Computed values

L12 AgAu3 (Pm-3m), Pd substituting for Ag, 1 in 8 by DFT (LDA) -> density of states within about 0.4 eV of the Fermi level 0.280 states/eV per atom
NiFe, (101) surface slab, thickness ~10 Å, Mn replacing the outermost Fe atoms by DFT-PBE -> work function 4.57 eV
L12 PtNi3 (Pm-3m) by DFT-PBE -> lattice constant a 3.655 Å [lab value: a = 3.65 Å (L1_2)]
PbSnI6 (R3), ultrathin sheet, 2 monolayers by HSE03 -> theoretical smallest direct gap 1.280 eV
LaTaO4 (Cmc21), (010) surface, 7.3 Å film by DFT-PBEsol -> ionization potential 6.46 eV
zinc-blende Si0.5Sn0.5, (110) facet, 4.3 Å thick hydrogen-passivated film by HSE06@PBE -> theoretical smallest direct gap 2.669 eV
PbLa2TiO6 (R-3), Bi-on-Ti substitution (Bi_Ti), substitution level 1/4 by DFT-PBE -> theoretical widest gap near the Fermi level 1.038 eV, theoretical gap between filled and empty levels 0.000 eV
SiGe5 (I-4m2) by DFT-r2SCAN -> lattice constant a 3.986 Å, lattice constant c 16.85 Å, density 4.855 g/cm³, mean distance to the nearest neighbour 2.431 Å, shortest distance between two atoms other than H 2.414 Å